InGaZnO4 in the amorphous phase, nearest metal to an H on metal at an O vacancy holding one H (charge -1; with two electrons trapped on metals) / LAK on r2SCAN geometries (remark: such values missed their lab check; a learned potential made the glass; some sites may ionize in a larger cell; some sites include a lasting rearrangement of the glass; most sites are probably less stable than at charge +1) / arithmetic mean of the unsigned ⁶⁷Zn quadrupole couplings C_Q (eQV_zz/h) at 15 such zinc sites: 21.0 MHz / minimum magnitude of the ⁶⁷Zn quadrupolar coupling constant C_Q over 15 sites where that atom is Zn: 13.3 MHz / largest absolute ⁶⁷Zn quadrupole coupling constant C_Q among 15 sites occupied by Zn: 30.6 MHz / site-to-site variation in the absolute ⁶⁷Zn quadrupole coupling constant C_Q (1σ, 15 zinc sites): 4.8 MHz / size of the quadrupole coupling C_Q of ⁶⁷Zn (mean over the 12 sites where it's bonded to 3 O and 1 H): 21.0 MHz / size of the quadrupole coupling C_Q of ⁶⁷Zn (mean over the 3 sites where it's bonded to 4 O and 1 H): 21.4 MHz
α-quartz SiO2 (space group P3221), Al on Si's site next to interstitial Cu, charge +1, spin 1/2, about C1 symmetry, nucleus: Al with 4 O at 1.67 to 1.81 Å, part of the defect, 2.73 Å from the atom with the most spin / r2SCAN on HSE06 geometries (remark: the sign means little, as η is near 1) / quadrupole coupling constant C_Q(²⁷Al): -14.0 MHz
m-hafnium oxide, interstitial Ti atom, charge +3, spin 1/2, about C1 symmetry, nucleus: Hf with 7 O at 2.00 to 2.29 Å, 3.17 Å from the atom with the most spin / PBEsol on HSE06 geometries / integrated spin magnetization in the atom's Voronoi volume: 0.010 electrons
BH2N(CH3)2 adsorbed on Mo(321) / detailed balance with unit sticking on optB88-vdW//rev-vdW-DF2 (remark: the same calculation in rev-vdW-DF2 missed its lab check on binding energies) / log10(k_d/s⁻¹) for desorption at 200 °C: -5.8 / log10(k_d/s⁻¹) for desorption at 300 °C: -1.7 / log10(k_d/s⁻¹) for desorption at 400 °C: 1.2
wurtzite GaN (space group P63mc), Si on Ga's site next to a vacancy of Ga, charge 0, spin 1, about C1 symmetry, nucleus: Ga with 4 N at 1.93 to 1.95 Å, 1.93 Å from the atom with the most spin / DD-PBE0 on HSE06 geometries (remark: the ground state is unsure) / C_Q(⁶⁹Ga): 8.96 MHz / integrated spin magnetization in the atom's Voronoi volume: -0.001 electrons
H-terminated Si(100)-(2×1), one H per surface dimer atom, GeH4 adsorbed, 1.18 nm² supercell, gas pressure 10 Pa / transition-state theory on optB88-vdW//r2SCAN+rVV10 (remark: not checked against measurements) / log10 of the equilibrium fractional coverage by the intact molecule at 250 °C, ignoring reactions: -8.2
YAu2Si2 (space group #139) / PBEsol (remark: not checked against measurements) / squared Drude plasma frequency (ħω_p)² along a: 25.1 eV² / c-axis Drude plasma energy squared: 25.5 eV²
adsorbate-free Ru(0001), band of the rock of CH3 bonded to C (2 modes per cell) at the reacting site before the step Et* + H* → C2H6 (earlier: C2H6 dissociates at a bond to H), simulation cell of 1.0 nm² / r2SCAN+rVV10 (remark: such values missed their lab check in r2SCAN+rVV10) / ν̃_harm of the band's lowest-wavenumber component: 988 cm^-1 / ν̃_harm of the band's highest-wavenumber component: 1011 cm^-1
single Cr atom on freestanding monolayer 1H-MoSe2 with one Mo and three adjacent Se atoms removed from the upper face, adsorbed state for incidence from below / r2SCAN+rVV10 / Bader charge of Cr: 0.85 e / local magnetic moment on the Cr atom from Hirshfeld partitioning: 3.06 Bohr magnetons / net spin magnetization: 2 Bohr magnetons / shortest Cr-Se distance: 2.42 angstrom / shortest Cr-Mo distance: 2.77 angstrom
Mo3Al (space group #223), one H atom captured by the Al monovacancy, nearest neighbors of H: 3 Mo / r²SCAN / Bader charge on H: -0.39 e / Bader atomic volume of hydrogen: 4.8 Å³
clean α-Al2O3(0001) surface, C atom (in C9H24HfN3; bonded to 3 H and C; 2.9 Å above the adsorbate-free surface's top heavy atom) of the adsorbed product of the step Hf(NEtMe)4 → Hf(NEtMe)3* + NEtMe*, surface concentration Γ = 0.73 nm⁻² / r2SCAN on r2SCAN+rVV10 geometries (remark: the product may have lower forms) / ground-state partial charge on C from Bader analysis: 0.04 e / Bader charge on C in the core-hole state, including the charge of the hole: -1.09 e / extra electrons in the adsorbate's Bader volumes with the core hole relative to the ground state (overestimate of charge transfer): 0.11